Simulation summary

SrAlCmO4 (I4mm) by DFT-HSE06 -> calculated E_g 4.80 eV
Li7NbO6 (R3) by GW (G0W0 from r²SCAN) -> calculated E_g 6.37 eV
SmBi2O4I (P4/mmm) by DFT-HSE06 (remark: 4f levels left out) -> calculated E_g 2.09 eV
Mg4PdAl (I422) by DFT-r2SCAN -> calculated E_g 0.00 eV
Fe2GaCl8 (Cm) by DFT-HSE06 -> calculated E_g 1.34 eV
CsLiCeSe3 (P2_1/m) by DFT-HSE06 -> calculated E_g 1.84 eV
BaC2O2N2 (R-3c) by DFT-HSE06 -> calculated E_g 6.00 eV
HoMnGe (Pnma) by DFT-r2SCAN (remark: 4f levels left out) -> calculated E_g 0.00 eV
orthorhombic perovskite BaHfS3 by DFT-HSE06 -> calculated E_g 2.06 eV
Sr2MgPaS5 (Cmc21) by DFT-r2SCAN -> calculated E_g 0.57 eV
NaCuPO4 (P2_12_12_1) by r²SCAN+U -> calculated E_g 2.38 eV
Ca2Ni3Sn (R-3m) by DFT-r2SCAN -> calculated E_g 0.00 eV
TiRh4Zn2Ge (P4/mmm) by DFT-r2SCAN -> calculated E_g 0.00 eV
RbYNiS3 (P2_1/m) by DFT-HSE06 -> calculated E_g 1.79 eV
C20H16O2 (P-1) by DFT-HSE06 -> calculated E_g 2.93 eV
Rb4ScNp3S8 (R-3m) by DFT-HSE06 -> calculated E_g 1.22 eV